Computed values

Formula	Space group	System	Functional	Result
ZrMo7	P4/mmm	(111) surface	r2SCAN meta-GGA	electron work function 4.04 eV
W3B2	Cmmm, no. 65	(131) surface plane	r2SCAN meta-GGA	γ_surf 3.20 J m⁻²